Simulation summary

Calculations on Ga1 Nb1 O6 Ru1 (P2/c) with DFT-r2SCAN yield a density of 6.29 g/cm³, an energy above competing phases of 28 meV/atom, a cohesive energy of 5.70 eV/atom and a states at Fermi level of 0.09 per eV per atom.
Calculations on Mn8 Sc1 Ti3 (C2/m) with DFT-r2SCAN (remark: the magnetic order is undecided) yield a largest atomic moment of 3.09 μB, a magnetisation of 0.49 T and a size of the spin polarisation at Fermi level of 5 %.
With r2SCANh, we obtain for MgBeS2 (P3m1) a volume of 17 Å³ per atom.
With DFT-r2SCAN, we obtain for Ga1 N5 Na1 Sc1 Zr2 (R3m) a volume of 12 Å³ per atom.
With DFT-r2SCAN, we obtain for β-LiUO2(AsO4) (P-1) a formation energy of -2.4 eV per atom.
With DFT-r2SCAN, we obtain for calcium ferrite-type magnesium aluminium oxide a shear modulus of 133 GPa and a Young's modulus of 331 GPa. In experiments on MgAl2O4 (Fd-3m), the Young's modulus is 250 GPa (ceramic). In experiments on MgAl2O4 (spinel, Fd-3m), the shear modulus is 108.5 GPa (298 K, isotropic average).
With DFT-r2SCAN, we obtain for Ca2 Cu1 Mo1 (P4/nmm) a volume of 25 Å³ per atom.
Calculations on In1 N3 Si1 Sn1 (Pna2₁) with r2SCAN+rVV10 yield a net magnetic moment of 0.0 μB per atom.
Calculations on YCoTiI7 (C2/m) with r2SCAN+U+rVV10 yield a largest atomic moment of 2.63 μB, a magnetisation of 0.00 T and a lead of parallel spins over the best other order of -10 meV per magnetic atom.
With HSE06+D3, we obtain for (CH6N3)(H2AsO4) (P21/c) a computed band gap of 5.8 eV.
With DFT-r2SCAN, we obtain for Bi2 O6 Sn1 (P312) a formation energy of -1.3 eV per atom.
With DFT-r2SCAN, we obtain for CoSi (cobalt monosilicide) (P2₁/c) a density of 6.87 g/cm³, an energy above competing phases of 22 meV/atom, a cohesive energy of 5.14 eV/atom and a states at Fermi level of 0.20 per eV per atom. When CoSi (cubic, P213) is measured, the density is 6.65 g/cm³.
With DFT-r2SCAN, we obtain for N1 O13 P3 Zr2 (Cc) a shear modulus of 46 GPa and a Young's modulus of 121 GPa.
Calculations on Fe1 Mn1 Si4 (P4/mmm) with DFT-r2SCAN yield a net magnetic moment of 0.0 μB per atom.
With DFT-r2SCAN, we obtain for the (111) surface of Sc6Os7Al16 (Fm-3m) a surface energy of 1.9 J/m².
Calculations on Cu1 Ir1 O2 (P2/m) with DFT-r2SCAN (remark: the magnetic order is undecided) yield a largest atomic moment of 0.54 μB, a magnetisation of 0.10 T, a size of the spin polarisation at Fermi level of 16 % and a lead of parallel spins over the best other order of -1 meV per magnetic atom.
Calculations on Au1 S2 Tl1 (P4/mbm) with DFT-r2SCAN yield a density of 7.67 g/cm³, an energy above competing phases of 12 meV/atom and a cohesive energy of 3.10 eV/atom.
With a learned potential, on a structure that the potential relaxed and DFT didn't, we obtain for B1 Ce1 Cs1 O6 Se1 (P1̄) a volume by a learned potential, on a structure that it relaxed and DFT didn't of 15.46 Å³ per atom, a formation energy by a learned potential, on a structure that it relaxed and DFT didn't of -2.396 eV per atom and an energy above rivals by a learned potential, on a structure that it relaxed and DFT didn't of 95 meV per atom.
Calculations on As4 Ba1 Fe4 (Pmm2) with DFT-r2SCAN yield a largest atomic moment of 2.81 μB, a magnetisation of 0.00 T, a size of the spin polarisation at Fermi level of 0.00 % and a lead of parallel spins over the best other order of -126 meV per magnetic atom.
With r2SCAN+U, we obtain for MnHfN2 (P3m1) a largest atomic moment of 3.84 μB, a magnetisation of 0.00 T and a lead of parallel spins over the best other order of -212 meV per magnetic atom.
With GW (G0W0@r2SCAN), we obtain for Cs₃Sb₂Br₉ (caesium antimony bromide) (P3̄m1) (start: r²SCAN) a computed band gap of 3.1 eV. In experiments on Cs3Sb2Br9 (P-3m1), the optical gap is 2.3 eV (trigonal).
With r2SCAN+rVV10, we obtain for YCrNbO7 (P-1) a net magnetic moment of 0.0 μB per atom.
Calculations on Al1 N1 S2 Ti1 (C2/m) with r2SCAN+rVV10 yield a volume of 17 Å³ per atom.
With r2SCAN+U+rVV10, we obtain for O7 V2 W1 (P2₁/c) a density of 6.29 g/cm³ and an energy above competing phases of 32 meV/atom. Experiment gives O7 V2 W1 (monoclinic, C2) a density of 5.41 g/cm³ (directly measured, not X-ray).